Relaxed structures from a DFT study of an adlayer of CH3C on Ir(100)

They can include metastable forms and reference structures, such as a clean host or a free molecule. Learned potentials proposed many of the starting structures, and made any amorphous part.

A slab (C26H39Ir80), relaxed in rev-vdW-DF2 with the first 48 atoms held:
145
Lattice="10.9144 0 0 0 10.9144 0 0 0 25" pbc="T T F"
Ir 0 0 6
Ir 2.729 0 6
Ir 5.457 0 6
Ir 8.186 0 6
Ir 0 2.729 6
Ir 2.729 2.729 6
Ir 5.457 2.729 6
Ir 8.186 2.729 6
Ir 0 5.457 6
Ir 2.729 5.457 6
Ir 5.457 5.457 6
Ir 8.186 5.457 6
Ir 0 8.186 6
Ir 2.729 8.186 6
Ir 5.457 8.186 6
Ir 8.186 8.186 6
Ir 1.364 1.364 7.929
Ir 4.093 1.364 7.929
Ir 6.822 1.364 7.929
Ir 9.55 1.364 7.929
Ir 1.364 4.093 7.929
Ir 4.093 4.093 7.929
Ir 6.822 4.093 7.929
Ir 9.55 4.093 7.929
Ir 1.364 6.822 7.929
Ir 4.093 6.822 7.929
Ir 6.822 6.822 7.929
Ir 9.55 6.822 7.929
Ir 1.364 9.55 7.929
Ir 4.093 9.55 7.929
Ir 6.822 9.55 7.929
Ir 9.55 9.55 7.929
Ir 0 0 9.859
Ir 2.729 0 9.859
Ir 5.457 0 9.859
Ir 8.186 0 9.859
Ir 0 2.729 9.859
Ir 2.729 2.729 9.859
Ir 5.457 2.729 9.859
Ir 8.186 2.729 9.859
Ir 0 5.457 9.859
Ir 2.729 5.457 9.859
Ir 5.457 5.457 9.859
Ir 8.186 5.457 9.859
Ir 0 8.186 9.859
Ir 2.729 8.186 9.859
Ir 5.457 8.186 9.859
Ir 8.186 8.186 9.859
Ir 4.093 9.541 11.691
Ir 1.35 1.395 11.764
Ir 4.093 1.379 11.779
Ir 6.836 1.395 11.764
Ir 9.55 1.363 11.805
Ir 1.366 4.094 11.779
Ir 4.093 4.093 11.796
Ir 6.82 4.094 11.779
Ir 9.55 4.092 11.812
Ir 1.353 6.795 11.775
Ir 4.093 6.807 11.796
Ir 6.833 6.795 11.775
Ir 9.55 6.825 11.808
Ir 1.365 9.551 11.763
Ir 6.821 9.551 11.763
Ir 9.55 9.555 11.784
Ir 2.767 10.893 13.63
Ir 5.419 10.893 13.631
Ir 2.761 8.218 13.662
Ir 5.425 8.218 13.662
Ir 0.043 0.007 13.799
Ir 8.143 0.007 13.799
Ir 0.041 8.204 13.789
Ir 8.145 8.204 13.79
Ir 0.037 2.703 13.878
Ir 2.688 2.712 13.895
Ir 5.498 2.712 13.895
Ir 8.149 2.703 13.878
Ir 0.045 5.496 13.88
Ir 2.692 5.489 13.915
Ir 5.495 5.489 13.915
Ir 8.142 5.496 13.88
C 1.503 1.139 14.831
C 6.683 1.14 14.831
C 1.451 7.016 14.836
C 6.735 7.016 14.836
C 4.093 9.574 14.772
C 1.321 4.071 14.905
C 6.865 4.071 14.905
C 9.55 2.571 15.203
C 4.093 2.764 15.222
C 4.093 5.609 15.243
C 9.551 5.715 15.184
C 8.267 9.563 15.171
C 10.833 9.562 15.171
C 1.677 0.962 16.309
C 6.51 0.964 16.309
C 1.487 7.118 16.329
C 6.701 7.117 16.329
C 4.095 9.651 16.281
C 1.187 4.016 16.398
C 7.002 4.017 16.398
H 2.151 0 16.494
H 6.035 0.003 16.496
H 9.551 7.272 16.522
C 9.551 6.176 16.592
H 4.093 10.691 16.634
C 9.551 2.446 16.678
C 4.093 2.815 16.707
H 0.265 4.487 16.727
H 7.923 4.489 16.726
C 4.094 5.894 16.695
H 0.568 7.517 16.725
H 7.62 7.518 16.724
H 2.292 7.777 16.663
H 5.895 7.775 16.665
H 3.215 9.168 16.732
H 4.977 9.171 16.73
C 0.027 9.612 16.654
C 8.158 9.613 16.654
H 2.317 1.702 16.764
H 5.871 1.705 16.763
H 1.146 2.996 16.763
H 7.045 2.996 16.763
H 1.629 6.164 16.823
H 6.561 6.163 16.823
H 4.093 6.984 16.833
H 0.748 0.959 16.878
H 7.44 0.961 16.876
H 1.997 4.504 16.94
H 6.19 4.502 16.941
H 1.079 9.557 16.956
H 7.106 9.559 16.956
H 4.094 1.789 17.105
H 8.668 1.938 17.071
H 10.437 1.942 17.07
H 3.213 3.305 17.124
H 4.973 3.307 17.123
H 9.55 3.45 17.131
H 8.576 10.537 17.064
H 10.524 10.536 17.065
H 3.221 5.511 17.228
H 4.967 5.513 17.227
H 8.668 5.892 17.171
H 10.435 5.893 17.17
H 8.655 8.785 17.167
H 10.444 8.784 17.166

A slab (C28H42Ir80), relaxed in rev-vdW-DF2 with the first 48 atoms held:
150
Lattice="10.9144 0 0 0 10.9144 0 0 0 25" pbc="T T F"
Ir 0 0 6
Ir 2.729 0 6
Ir 5.457 0 6
Ir 8.186 0 6
Ir 0 2.729 6
Ir 2.729 2.729 6
Ir 5.457 2.729 6
Ir 8.186 2.729 6
Ir 0 5.457 6
Ir 2.729 5.457 6
Ir 5.457 5.457 6
Ir 8.186 5.457 6
Ir 0 8.186 6
Ir 2.729 8.186 6
Ir 5.457 8.186 6
Ir 8.186 8.186 6
Ir 1.364 1.364 7.929
Ir 4.093 1.364 7.929
Ir 6.822 1.364 7.929
Ir 9.55 1.364 7.929
Ir 1.364 4.093 7.929
Ir 4.093 4.093 7.929
Ir 6.822 4.093 7.929
Ir 9.55 4.093 7.929
Ir 1.364 6.822 7.929
Ir 4.093 6.822 7.929
Ir 6.822 6.822 7.929
Ir 9.55 6.822 7.929
Ir 1.364 9.55 7.929
Ir 4.093 9.55 7.929
Ir 6.822 9.55 7.929
Ir 9.55 9.55 7.929
Ir 0 0 9.859
Ir 2.729 0 9.859
Ir 5.457 0 9.859
Ir 8.186 0 9.859
Ir 0 2.729 9.859
Ir 2.729 2.729 9.859
Ir 5.457 2.729 9.859
Ir 8.186 2.729 9.859
Ir 0 5.457 9.859
Ir 2.729 5.457 9.859
Ir 5.457 5.457 9.859
Ir 8.186 5.457 9.859
Ir 0 8.186 9.859
Ir 2.729 8.186 9.859
Ir 5.457 8.186 9.859
Ir 8.186 8.186 9.859
Ir 9.536 1.324 11.746
Ir 9.545 9.583 11.749
Ir 1.366 1.357 11.775
Ir 4.088 1.357 11.774
Ir 6.811 1.36 11.793
Ir 1.369 4.116 11.766
Ir 4.11 4.093 11.758
Ir 6.831 4.11 11.789
Ir 9.544 4.105 11.788
Ir 1.373 6.795 11.757
Ir 4.115 6.832 11.753
Ir 6.835 6.807 11.794
Ir 9.55 6.805 11.787
Ir 1.373 9.556 11.779
Ir 4.094 9.572 11.772
Ir 6.819 9.558 11.788
Ir 10.891 2.71 13.623
Ir 0.004 8.175 13.629
Ir 8.204 2.695 13.716
Ir 2.857 5.48 13.692
Ir 8.228 8.222 13.714
Ir 2.687 2.81 13.789
Ir 2.717 8.123 13.788
Ir 2.723 0.023 13.919
Ir 5.386 0.011 13.903
Ir 8.211 -0.001 13.946
Ir 5.375 2.746 13.868
Ir 5.481 5.465 13.863
Ir 5.402 8.208 13.852
Ir 10.86 10.9 13.906
Ir 0.205 5.435 14.023
Ir 8.292 5.461 14.033
C 9.602 1.503 14.822
C 4.054 4.115 14.83
C 4.117 6.833 14.828
C 9.646 9.368 14.834
C 4.052 1.403 14.895
C 1.17 7.14 14.923
C 4.015 9.528 14.878
C 1.098 3.693 14.956
C 6.885 2.778 15.112
C 6.903 8.18 15.108
C 6.799 0.019 15.263
C 9.686 5.449 15.335
C 6.828 5.488 15.276
C 1.319 10.899 15.259
C 9.73 1.626 16.304
C 3.71 4.135 16.289
C 4.188 6.821 16.32
C 9.834 9.172 16.306
C 4.161 1.466 16.391
C 1.005 3.558 16.445
C 1.165 7.162 16.418
C 3.859 9.488 16.366
H 3.13 3.269 16.534
H 3.065 4.978 16.509
H 10.89 9.184 16.531
H 10.769 1.569 16.588
C 7.13 2.831 16.565
C 7.177 8.207 16.557
H 9.477 8.191 16.616
H 4.807 2.275 16.703
H 9.383 2.594 16.656
H 10.879 3.512 16.737
H 4.587 5.9 16.68
H 4.859 7.589 16.667
H 3.149 8.724 16.659
H 3.455 10.405 16.749
C 6.748 0.022 16.751
H 4.595 0.574 16.805
H 1.476 2.633 16.808
H 7.817 3.643 16.779
C 9.714 5.445 16.83
C 6.672 5.49 16.756
H 3.249 6.957 16.845
H 0.148 7.234 16.787
H 7.832 7.381 16.825
H 1.693 8.023 16.845
H 7.744 9.091 16.793
C 1.288 10.841 16.753
H 9.202 0.851 16.872
H 3.21 1.617 16.91
H 7.654 1.949 16.895
H 1.594 6.254 16.86
H 4.773 9.288 16.93
H 4.538 4.141 17.008
H 1.444 4.385 17.013
H 9.364 9.925 16.956
H 6.275 0.912 17.149
H 5.993 4.708 17.078
H 6.223 6.398 17.123
H 1.676 9.882 17.113
H 6.135 10.126 17.14
H 0.298 0.033 17.189
H 1.927 0.69 17.212
H 6.249 2.945 17.21
H 9.201 4.562 17.24
H 9.206 6.327 17.246
H 6.311 8.193 17.234
H 7.733 10.86 17.232
H 7.591 5.36 17.317
H 10.714 5.431 17.254

A slab (C28H42Ir80), relaxed in rev-vdW-DF2 with the first 48 atoms held:
150
Lattice="10.9144 0 0 0 10.9144 0 0 0 25" pbc="T T F"
Ir 0 0 6
Ir 2.729 0 6
Ir 5.457 0 6
Ir 8.186 0 6
Ir 0 2.729 6
Ir 2.729 2.729 6
Ir 5.457 2.729 6
Ir 8.186 2.729 6
Ir 0 5.457 6
Ir 2.729 5.457 6
Ir 5.457 5.457 6
Ir 8.186 5.457 6
Ir 0 8.186 6
Ir 2.729 8.186 6
Ir 5.457 8.186 6
Ir 8.186 8.186 6
Ir 1.364 1.364 7.929
Ir 4.093 1.364 7.929
Ir 6.822 1.364 7.929
Ir 9.55 1.364 7.929
Ir 1.364 4.093 7.929
Ir 4.093 4.093 7.929
Ir 6.822 4.093 7.929
Ir 9.55 4.093 7.929
Ir 1.364 6.822 7.929
Ir 4.093 6.822 7.929
Ir 6.822 6.822 7.929
Ir 9.55 6.822 7.929
Ir 1.364 9.55 7.929
Ir 4.093 9.55 7.929
Ir 6.822 9.55 7.929
Ir 9.55 9.55 7.929
Ir 0 0 9.859
Ir 2.729 0 9.859
Ir 5.457 0 9.859
Ir 8.186 0 9.859
Ir 0 2.729 9.859
Ir 2.729 2.729 9.859
Ir 5.457 2.729 9.859
Ir 8.186 2.729 9.859
Ir 0 5.457 9.859
Ir 2.729 5.457 9.859
Ir 5.457 5.457 9.859
Ir 8.186 5.457 9.859
Ir 0 8.186 9.859
Ir 2.729 8.186 9.859
Ir 5.457 8.186 9.859
Ir 8.186 8.186 9.859
Ir 4.108 6.808 11.745
Ir 1.356 1.348 11.766
Ir 4.057 1.339 11.783
Ir 6.817 1.337 11.786
Ir 9.531 1.345 11.791
Ir 1.348 4.086 11.758
Ir 4.072 4.119 11.764
Ir 6.827 4.117 11.764
Ir 9.533 4.084 11.782
Ir 1.386 6.824 11.755
Ir 6.852 6.831 11.781
Ir 9.559 6.82 11.784
Ir 9.554 9.547 11.806
Ir 1.367 9.559 11.771
Ir 4.105 9.566 11.799
Ir 6.838 9.583 11.798
Ir 5.421 2.755 13.536
Ir 0.091 5.421 13.716
Ir 2.764 8.185 13.683
Ir 5.442 8.187 13.713
Ir 8.079 2.736 13.839
Ir 10.861 2.682 13.767
Ir 2.674 2.77 13.754
Ir 5.514 5.501 13.818
Ir 2.705 0.043 13.914
Ir 8.312 5.439 13.938
Ir 2.813 5.524 13.894
Ir 0.126 8.137 13.912
Ir 8.238 8.18 13.872
Ir 0.09 10.873 13.873
Ir 5.451 0.034 14.015
Ir 8.228 0.003 13.981
C 1.356 1.516 14.838
C 4.185 6.89 14.831
C 1.304 6.606 14.868
C 1.504 9.479 14.866
C 9.494 2.657 15.145
C 6.554 2.898 15.061
C 6.756 8.328 15.108
C 2.992 4.024 15.16
C 9.771 5.116 15.189
C 6.865 5.501 15.208
C 9.596 8.054 15.224
C 4.05 0.107 15.312
C 6.854 0.206 15.335
C 9.655 10.737 15.261
C 1.284 1.71 16.321
H 5.355 4.004 16.341
C 1.47 6.621 16.346
C 4.305 7.005 16.319
C 5.919 3.08 16.387
C 1.675 9.433 16.353
H 5.177 2.291 16.484
H 0.861 2.694 16.528
H 8.68 1.484 16.623
C 9.185 2.432 16.574
C 3.104 3.916 16.643
C 10.13 4.894 16.619
H 5.338 6.896 16.591
H 2.297 7.24 16.642
C 6.611 8.609 16.552
H 2.686 9.104 16.602
H 10.889 4.11 16.694
C 7.014 5.51 16.691
H 1.659 5.625 16.732
C 9.461 7.787 16.671
H 3.994 7.99 16.695
C 9.832 10.492 16.713
C 3.983 0.158 16.802
C 6.881 0.419 16.812
H 0.657 0.987 16.836
H 2.257 1.696 16.798
H 9.211 6.74 16.79
H 5.636 9.044 16.762
H 1.537 10.409 16.808
H 8.435 3.148 16.911
H 3.765 6.257 16.895
H 0.623 7.027 16.884
H 1.004 8.749 16.865
H 7.372 9.31 16.867
H 10.674 9.844 16.891
H 3.492 2.948 16.967
H 7.6 4.639 16.985
H 10.614 5.765 17.033
H 7.606 6.362 17.019
H 6.768 1.459 17.078
H 2.114 4.015 17.109
H 3.735 4.688 17.096
H 8.641 8.321 17.131
H 2.982 0.241 17.207
H 4.561 0.981 17.23
H 6.717 7.748 17.217
H 8.987 10.023 17.209
H 4.393 10.147 17.236
H 7.807 0.122 17.291
H 10.037 0.486 17.282
H 10.012 2.441 17.293
H 6.543 3.108 17.296
H 9.316 4.664 17.308
H 6.095 5.48 17.29
H 10.334 7.996 17.299
H 6.097 10.809 17.345

A slab (C28H42Ir80), relaxed in rev-vdW-DF2 with the first 48 atoms held:
150
Lattice="10.9144 0 0 0 10.9144 0 0 0 25" pbc="T T F"
Ir 0 0 6
Ir 2.729 0 6
Ir 5.457 0 6
Ir 8.186 0 6
Ir 0 2.729 6
Ir 2.729 2.729 6
Ir 5.457 2.729 6
Ir 8.186 2.729 6
Ir 0 5.457 6
Ir 2.729 5.457 6
Ir 5.457 5.457 6
Ir 8.186 5.457 6
Ir 0 8.186 6
Ir 2.729 8.186 6
Ir 5.457 8.186 6
Ir 8.186 8.186 6
Ir 1.364 1.364 7.929
Ir 4.093 1.364 7.929
Ir 6.822 1.364 7.929
Ir 9.55 1.364 7.929
Ir 1.364 4.093 7.929
Ir 4.093 4.093 7.929
Ir 6.822 4.093 7.929
Ir 9.55 4.093 7.929
Ir 1.364 6.822 7.929
Ir 4.093 6.822 7.929
Ir 6.822 6.822 7.929
Ir 9.55 6.822 7.929
Ir 1.364 9.55 7.929
Ir 4.093 9.55 7.929
Ir 6.822 9.55 7.929
Ir 9.55 9.55 7.929
Ir 0 0 9.859
Ir 2.729 0 9.859
Ir 5.457 0 9.859
Ir 8.186 0 9.859
Ir 0 2.729 9.859
Ir 2.729 2.729 9.859
Ir 5.457 2.729 9.859
Ir 8.186 2.729 9.859
Ir 0 5.457 9.859
Ir 2.729 5.457 9.859
Ir 5.457 5.457 9.859
Ir 8.186 5.457 9.859
Ir 0 8.186 9.859
Ir 2.729 8.186 9.859
Ir 5.457 8.186 9.859
Ir 8.186 8.186 9.859
Ir 1.403 6.826 11.714
Ir 9.549 6.816 11.749
Ir 1.353 1.368 11.796
Ir 4.08 1.361 11.782
Ir 6.808 1.351 11.807
Ir 9.551 1.362 11.775
Ir 1.361 4.09 11.789
Ir 4.083 4.073 11.772
Ir 6.812 4.085 11.79
Ir 9.537 4.071 11.765
Ir 4.116 6.821 11.751
Ir 6.828 6.809 11.782
Ir 1.373 9.563 11.783
Ir 4.093 9.565 11.775
Ir 6.817 9.551 11.789
Ir 9.546 9.587 11.757
Ir 0.025 5.525 13.637
Ir 0.025 8.17 13.619
Ir 8.245 8.186 13.723
Ir 8.127 2.672 13.778
Ir 5.406 5.434 13.844
Ir 8.218 5.401 13.82
Ir 2.739 5.508 13.757
Ir 2.755 8.135 13.754
Ir 5.336 2.727 13.89
Ir 2.662 2.752 13.895
Ir 10.769 2.821 13.944
Ir 5.44 8.175 13.875
Ir 2.705 10.893 13.908
Ir 5.37 10.89 13.891
Ir 8.186 10.88 13.922
Ir 10.835 10.89 13.911
C 4.124 6.814 14.835
C 1.224 6.853 14.795
C 9.684 9.281 14.837
C 4.049 1.359 14.898
C 9.516 1.382 14.882
C 3.996 4.126 14.87
C 9.765 4.532 14.923
C 4.02 9.49 14.875
C 6.942 8.083 15.135
C 6.81 2.698 15.177
C 6.858 5.434 15.178
C 6.782 10.856 15.248
C 1.264 2.838 15.256
C 1.307 10.836 15.261
C 4.205 6.782 16.328
C 1.135 6.859 16.297
C 9.889 9.017 16.298
C 4.16 1.369 16.389
C 9.592 1.4 16.37
C 3.75 4.111 16.351
C 9.808 4.826 16.391
C 3.819 9.413 16.357
H 0.033 8.987 16.502
C 7.048 2.692 16.633
H 3.27 3.196 16.619
H 3.06 4.9 16.643
H 9.361 5.816 16.553
H 0.095 6.875 16.616
H 9.523 8.023 16.557
C 7.24 8.067 16.583
H 3.083 8.65 16.594
H 10.612 1.233 16.67
H 4.79 2.173 16.738
C 1.175 3.014 16.737
C 6.764 5.391 16.655
H 4.63 5.859 16.655
H 4.875 7.546 16.689
C 1.292 10.68 16.748
C 6.708 10.757 16.728
H 4.611 0.467 16.758
H 9.317 2.362 16.794
H 10.823 4.883 16.766
H 1.593 5.972 16.76
H 7.916 7.248 16.831
H 1.602 7.742 16.756
H 7.801 8.953 16.828
H 3.422 10.324 16.757
H 8.997 0.629 16.86
H 3.208 1.467 16.913
H 7.52 1.774 16.941
H 7.768 3.461 16.892
H 3.269 6.89 16.87
H 1.502 4.021 17.015
H 9.284 4.116 17.044
H 4.622 4.172 17.012
H 6.128 4.579 16.982
H 6.272 6.267 17.046
H 4.703 9.179 16.953
H 1.618 9.673 17.024
H 9.446 9.74 17
H 6.091 9.916 17.028
H 0.168 2.899 17.12
H 6.225 0.697 17.192
H 7.715 5.307 17.183
H 7.676 10.638 17.231
H 0.319 10.808 17.215
H 1.985 0.441 17.259
H 1.813 2.332 17.314
H 6.171 2.83 17.279
H 6.385 8.032 17.275

A slab (C28H42Ir80), relaxed in rev-vdW-DF2 with the first 48 atoms held:
150
Lattice="10.9144 0 0 0 10.9144 0 0 0 25" pbc="T T F"
Ir 0 0 6
Ir 2.729 0 6
Ir 5.457 0 6
Ir 8.186 0 6
Ir 0 2.729 6
Ir 2.729 2.729 6
Ir 5.457 2.729 6
Ir 8.186 2.729 6
Ir 0 5.457 6
Ir 2.729 5.457 6
Ir 5.457 5.457 6
Ir 8.186 5.457 6
Ir 0 8.186 6
Ir 2.729 8.186 6
Ir 5.457 8.186 6
Ir 8.186 8.186 6
Ir 1.364 1.364 7.929
Ir 4.093 1.364 7.929
Ir 6.822 1.364 7.929
Ir 9.55 1.364 7.929
Ir 1.364 4.093 7.929
Ir 4.093 4.093 7.929
Ir 6.822 4.093 7.929
Ir 9.55 4.093 7.929
Ir 1.364 6.822 7.929
Ir 4.093 6.822 7.929
Ir 6.822 6.822 7.929
Ir 9.55 6.822 7.929
Ir 1.364 9.55 7.929
Ir 4.093 9.55 7.929
Ir 6.822 9.55 7.929
Ir 9.55 9.55 7.929
Ir 0 0 9.859
Ir 2.729 0 9.859
Ir 5.457 0 9.859
Ir 8.186 0 9.859
Ir 0 2.729 9.859
Ir 2.729 2.729 9.859
Ir 5.457 2.729 9.859
Ir 8.186 2.729 9.859
Ir 0 5.457 9.859
Ir 2.729 5.457 9.859
Ir 5.457 5.457 9.859
Ir 8.186 5.457 9.859
Ir 0 8.186 9.859
Ir 2.729 8.186 9.859
Ir 5.457 8.186 9.859
Ir 8.186 8.186 9.859
Ir 1.363 1.364 11.773
Ir 4.089 1.365 11.791
Ir 6.819 1.365 11.772
Ir 9.547 1.364 11.792
Ir 1.355 4.065 11.772
Ir 4.1 4.089 11.8
Ir 6.814 4.069 11.769
Ir 9.557 4.092 11.799
Ir 1.363 6.823 11.778
Ir 4.104 6.823 11.758
Ir 6.821 6.825 11.777
Ir 9.563 6.825 11.762
Ir 1.354 9.577 11.77
Ir 4.098 9.556 11.8
Ir 6.812 9.578 11.769
Ir 9.556 9.554 11.8
Ir 2.747 5.472 13.667
Ir 5.478 5.495 13.746
Ir 8.207 5.479 13.67
Ir 2.747 8.177 13.673
Ir 5.471 8.166 13.744
Ir 8.202 8.176 13.676
Ir 0.023 5.489 13.756
Ir 0.018 8.165 13.753
Ir 0.019 2.758 13.867
Ir 2.675 2.768 13.885
Ir 5.484 2.761 13.872
Ir 8.133 2.768 13.867
Ir 0.013 10.899 13.872
Ir 2.669 10.889 13.882
Ir 5.469 10.905 13.869
Ir 8.125 10.885 13.881
C 1.367 4.278 14.818
C 6.811 4.276 14.8
C 1.381 9.358 14.811
C 6.816 9.361 14.811
C 1.348 1.361 14.879
C 6.826 1.356 14.88
C 3.388 6.813 15.146
C 4.091 2.899 15.204
C 9.53 2.92 15.197
C 8.852 6.814 15.156
C 9.531 10.824 15.21
C 4.073 10.892 15.212
C 4.82 6.823 15.327
C 10.285 6.824 15.334
H 1.541 6.751 15.992
H 7.011 6.817 16.032
C 1.29 4.283 16.308
C 6.788 4.33 16.288
C 1.302 9.298 16.298
C 6.664 9.308 16.295
C 6.872 1.33 16.369
C 1.327 1.354 16.368
C 2.549 6.795 16.355
C 8.024 6.897 16.373
C 4.114 3.223 16.646
C 9.506 3.259 16.641
H 0.924 8.344 16.609
H 6.305 8.345 16.596
H 5.903 9.984 16.64
H 0.849 3.38 16.689
H 6.65 3.363 16.746
H 4.101 4.32 16.715
H 9.748 4.326 16.721
H 7.718 4.714 16.674
H 5.995 4.97 16.652
H 0.68 5.095 16.675
H 0.591 9.998 16.701
C 9.503 10.648 16.683
C 4.05 10.841 16.697
H 6.916 0.324 16.753
H 1.529 0.376 16.778
H 0.353 1.637 16.758
H 5.994 1.77 16.834
H 7.751 1.828 16.763
H 2.058 2.021 16.808
H 2.255 4.369 16.786
H 2.255 9.45 16.802
C 5.045 6.836 16.869
C 10.517 6.848 16.876
H 8.19 7.837 16.898
H 7.572 9.498 16.865
H 9.564 9.567 16.891
H 2.737 5.939 17.005
H 2.703 7.668 16.992
H 4.065 9.782 17.006
H 3.157 0.371 17.132
H 8.546 3.117 17.13
H 8.218 6.133 17.13
H 8.594 0.109 17.15
H 10.336 0.207 17.211
H 4.906 0.408 17.175
H 3.265 2.846 17.223
H 5.008 2.907 17.183
H 10.238 2.727 17.258
H 4.499 6.001 17.325
H 9.986 6.005 17.338
H 0.599 6.815 17.303
H 6.039 6.78 17.298
H 4.574 7.739 17.285
H 10.039 7.743 17.296

A slab (C32H48Ir80), relaxed in rev-vdW-DF2 with the first 48 atoms held:
160
Lattice="10.9144 0 0 0 10.9144 0 0 0 25" pbc="T T F"
Ir 0 0 6
Ir 2.729 0 6
Ir 5.457 0 6
Ir 8.186 0 6
Ir 0 2.729 6
Ir 2.729 2.729 6
Ir 5.457 2.729 6
Ir 8.186 2.729 6
Ir 0 5.457 6
Ir 2.729 5.457 6
Ir 5.457 5.457 6
Ir 8.186 5.457 6
Ir 0 8.186 6
Ir 2.729 8.186 6
Ir 5.457 8.186 6
Ir 8.186 8.186 6
Ir 1.364 1.364 7.929
Ir 4.093 1.364 7.929
Ir 6.822 1.364 7.929
Ir 9.55 1.364 7.929
Ir 1.364 4.093 7.929
Ir 4.093 4.093 7.929
Ir 6.822 4.093 7.929
Ir 9.55 4.093 7.929
Ir 1.364 6.822 7.929
Ir 4.093 6.822 7.929
Ir 6.822 6.822 7.929
Ir 9.55 6.822 7.929
Ir 1.364 9.55 7.929
Ir 4.093 9.55 7.929
Ir 6.822 9.55 7.929
Ir 9.55 9.55 7.929
Ir 0 0 9.859
Ir 2.729 0 9.859
Ir 5.457 0 9.859
Ir 8.186 0 9.859
Ir 0 2.729 9.859
Ir 2.729 2.729 9.859
Ir 5.457 2.729 9.859
Ir 8.186 2.729 9.859
Ir 0 5.457 9.859
Ir 2.729 5.457 9.859
Ir 5.457 5.457 9.859
Ir 8.186 5.457 9.859
Ir 0 8.186 9.859
Ir 2.729 8.186 9.859
Ir 5.457 8.186 9.859
Ir 8.186 8.186 9.859
Ir 1.362 1.366 11.741
Ir 6.819 1.366 11.741
Ir 1.348 4.095 11.702
Ir 6.805 4.095 11.702
Ir 1.362 6.824 11.741
Ir 6.819 6.824 11.741
Ir 1.348 9.552 11.702
Ir 6.805 9.553 11.702
Ir 4.088 1.38 11.762
Ir 9.545 1.38 11.762
Ir 4.086 4.086 11.78
Ir 9.544 4.086 11.78
Ir 4.088 6.837 11.762
Ir 9.545 6.837 11.762
Ir 4.086 9.543 11.78
Ir 9.544 9.543 11.78
Ir 5.297 0.059 13.841
Ir 10.754 0.059 13.841
Ir 5.297 5.516 13.84
Ir 10.755 5.517 13.841
Ir 0.023 2.731 13.967
Ir 5.48 2.731 13.967
Ir 2.484 4.155 14.027
Ir 7.941 4.155 14.026
Ir 0.023 8.188 13.967
Ir 5.481 8.188 13.966
Ir 2.483 9.612 14.027
Ir 7.941 9.612 14.027
Ir 2.722 1.465 14.17
Ir 8.179 1.465 14.17
Ir 2.722 6.922 14.17
Ir 8.179 6.922 14.17
C 4.336 4.102 14.932
C 9.793 4.102 14.931
C 4.336 9.559 14.931
C 9.793 9.56 14.932
C 1.58 0.105 15.089
C 7.037 0.105 15.089
C 1.58 5.562 15.089
C 7.037 5.562 15.088
C 4.447 1.383 15.202
C 9.904 1.383 15.201
C 4.447 6.84 15.201
C 9.904 6.84 15.202
C 1.667 2.818 15.316
C 7.123 2.818 15.316
C 1.666 8.275 15.316
C 7.123 8.275 15.316
C 4.08 4.017 16.37
C 9.537 4.017 16.37
C 4.08 9.474 16.369
C 9.537 9.474 16.37
C 1.324 0.185 16.525
C 6.781 0.185 16.525
H 3.592 3.083 16.523
H 9.049 3.083 16.523
C 1.324 5.642 16.525
C 6.781 5.642 16.524
H 3.592 8.54 16.523
H 9.049 8.54 16.524
H 0.863 1.122 16.723
H 6.32 1.122 16.722
C 4.342 1.292 16.714
C 9.799 1.292 16.714
H 3.38 4.769 16.68
H 8.838 4.77 16.678
H 0.863 6.579 16.722
H 6.32 6.579 16.722
C 4.342 6.749 16.714
C 9.799 6.749 16.715
H 3.381 10.227 16.679
H 8.837 10.227 16.68
C 1.598 2.925 16.832
C 7.055 2.925 16.832
C 1.598 8.382 16.833
C 7.055 8.382 16.832
H 0.647 4.884 16.864
H 6.104 4.884 16.864
H 0.647 10.341 16.865
H 6.104 10.342 16.864
H 3.308 1.371 17.02
H 8.765 1.37 17.02
H 3.307 6.827 17.02
H 8.765 6.828 17.021
H 4.684 0.369 17.14
H 10.142 0.37 17.139
H 4.909 4.035 17.079
H 10.366 4.035 17.079
H 4.685 5.827 17.139
H 10.142 5.827 17.14
H 4.909 9.492 17.078
H 10.366 9.492 17.079
H 2.195 0.147 17.186
H 7.652 0.148 17.186
H 0.586 2.903 17.219
H 6.044 2.903 17.22
H 2.025 3.827 17.23
H 7.482 3.827 17.23
H 2.195 5.605 17.186
H 7.652 5.605 17.185
H 0.587 8.36 17.22
H 6.043 8.36 17.219
H 2.025 9.284 17.23
H 7.482 9.284 17.229
H 4.857 2.051 17.292
H 10.314 2.051 17.292
H 4.856 7.509 17.292
H 10.314 7.508 17.292
H 2.114 2.145 17.39
H 7.571 2.145 17.39
H 2.114 7.602 17.39
H 7.571 7.603 17.39
